According to rVV10, monoclinic HfVPt₂Se₈ (#10) (spins alternating (010) planes) has a calculated energy band gap of 0.00 eV.

At the r2SCAN level, monoclinic Cu₂SiS₃ (+3% biaxial strain in the (001) plane, other dimensions held) shows a directional harmonic mean hole mass ⟨1/mh*⟩⁻¹ of 0.881 m0, a strain-induced change in total energy of 19.23 meV per atom and a mean in-plane stress σ∥ (positive = tensile) of 5.455 GPa.

According to TASK, tetragonal Ca₃GeSe₄ (#123) (on the lattice of Ca3SnSe4) has a calculated lowest direct bandgap of 1.459 eV.

At the SevenNet-l3i5 (machine-learned potential) level, Sn6Ge5Si (P3m1) (-0.8% biaxial strain in the (0001) plane) shows a V/N of 29.2 Å^3/atom.

At the PBEsol level, MgTi2Pt9 (P4/mmm) (remark: without LO-TO splitting) shows a maximum zone-center phonon frequency (no LO-TO splitting) of 290 cm-1.

At the OFR2 level, trigonal Pt₃SeS₃Te₂ (#156) (P3m1 order with 0% unlike pairs) (remark: doubtful: it includes the strain energy of another functional's geometry) shows a total energy minus that of the P3m1 configuration in which 33% of pairs are unlike of 5.970 meV per atom.

At the PBEsol level, spinel CuCr₂Te₄ (spins tetrahedral) shows a DOS near EF (about ±0.4 eV) of 0.428 states/eV per atom, a largest single-site spin moment (m_max) of 2.762 μ_B and an energy relative to the ferromagnetically initialized state of 92.22 meV per Cr atom. As measured, CuCr2Te4 (spinel, Fd-3m) has an ordered moment of 1.982 μB (for Cr, 298 K, B site).

According to r2SCAN, monoclinic PdAu₂In₆ (#12) (C2/m order) has a V/N of 23.0 Å^3/atom.

At the PET-OMat-S (machine-learned potential) level, tetragonal Be₂CdZn₂Se₅ (#119) shows a C44 of 35.40 GPa, a Poisson's ratio (Hill) of 0.287, an isotropic aggregate VP of 4.457 km/s, a polycrystalline shear wave velocity of 2.434 km/s and an elastic Debye temperature θD of 288.1 K.

At the MS-B86bl level, hexagonal Zr₄GeCdC₂ (#187) shows a ΔEf of -0.76 eV per atom.

At the PBEsol level, monoclinic CuZnInSe₃ (#8) shows a lowest Γ-point phonon frequency excluding acoustic modes (imaginary reported as negative) of 51.36 cm-1.

At the PBEsol+D3(BJ) level, Cu2BiSbS2Cl4 (Amm2) shows a calculated energy band gap of 0.58 eV.

At the PBEsol level, monoclinic MnCrB₈ (#10) shows a lowest Γ-point phonon frequency excluding acoustic modes (imaginary reported as negative) of 256.6 cm-1.

At the r²SCAN+D3(BJ) level, HfTi2S2Se4 (P3m1) (on the lattice of HfZr2S2Se4) shows a mean distance to the closest neighbouring atom of 2.570 angstrom and an average distance from the Ti site to its 6 nearest neighbors of 2.572 angstrom.

At the PET-OMat-S (machine-learned potential) level, Ag4MoTe4 (I-42m) shows a B0 of 33 GPa.

At the PET-OMat-S (machine-learned potential) level, cubic Rb₃NiH₆ (#225) shows a ΔEf of -0.12 eV per atom.